First-principles data

When LiMnF3 (P3c1) is calculated with a switching path (energies and Berry phases in r2SCAN+U), the intrinsic coercive electric field Ec is 85.6 MV/cm. We ran a switching path (energies and Berry phases in PBEsol) on Rb4La2BiSbF16 (P1, no. 1) and found that its intrinsic coercive electric field Ec is 19.4 MV/cm. When KBiTi2O6 (P4mm, no. 99) is calculated with a switching path (energies and Berry phases in r2SCAN), the intrinsic coercive electric field Ec is 11.5 MV/cm. We ran a switching path (energies and Berry phases in r2SCAN+U) on Zn2MnO3 (Cc, no. 9) and found that its intrinsic coercive electric field Ec is 17.3 MV/cm. When CdZnO2 (Pmc21, no. 26) is calculated with a switching path (energies and Berry phases in r2SCAN), the intrinsic coercive electric field Ec is 7.6 MV/cm. When RbLi2I2Br (Pmn21, no. 31) is calculated with a switching path (energies and Berry phases in r2SCAN+rVV10), the intrinsic coercive electric field Ec is 23.4 MV/cm.